{"formula": "gaseous AlH3(thf)", "case": "thf: tetrahydrofuran", "xc": "PBE0-D3(BJ)", "shortest Al-H distance (centre to ligand) [Å]": 1.598, "longest Al-H distance (centre to ligand) [Å]": 1.608}